DFT results

Compound; Space group; Functional; Optical reflectivity R at 450 nm [%]; Optical reflectivity R at 550 nm [%]; Optical reflectivity R at 633 nm [%]; Optical reflectivity R at 650 nm [%]
Ag4GeSb3Te8; R-3m; r2SCAN+rVV10; 74; 71; 63; 62
Sr2PtAu; P21/m; r²SCAN; 39; 44; 41; 41
Cu3Au8Al2; No. 65; r²SCAN; 62; 77; 87; 88
Sc5Au4Ga; No. 123; r²SCAN; 37; 41; 48; 49
La5CuGa4; No. 123; r²SCAN; 60; 64; 61; 61
WFe4Ni; No. 216; r²SCAN; 55; 60; 62; 63
VFePd2; P4/mmm; r²SCAN; 63; 65; 64; 64
LuAg6O8Cl; No. 225; r²SCAN; 28; 30; 29; 29
Mg8Ga2Al; No. 71; r²SCAN; 82; 79; 77; 77
LiPd2AgH2; No. 65; r²SCAN; 45; 45; 41; 40
Tm4Ir7Ge6; No. 229; r²SCAN; 51; 49; 47; 46
V8MoRu2; No. 12; r²SCAN; 58; 60; 61; 61
SrPt2Sb2; No. 12; r²SCAN; 40; 50; 52; 51
Nb4GaC2N; P-6m2; r²SCAN; 49; 51; 50; 50
Zn3SnSb3; R-3; r2SCAN+rVV10; 63; 59; 58; 57
PtAu; No. 65; r²SCAN; 59; 67; 71; 71
CaPdGe; No. 62; r²SCAN; 39; 35; 62; 63
La3Pt4Sn4; No. 71; r²SCAN; 49; 49; 53; 53
YRhIrB2; I-4m2; r²SCAN; 41; 42; 45; 47
MnIrZn2; No. 225; r²SCAN; 60; 54; 54; 54
Li2Mg2RuPdSn2; No. 115; r²SCAN; 33; 42; 57; 59
Ag4ZnAl3; No. 139; r²SCAN; 71; 75; 79; 80
ZnPd2PtO6; No. 65; r²SCAN; 43; 45; 45; 45
Sr2Au3Ga4Si2; No. 65; r²SCAN; 52; 53; 54; 55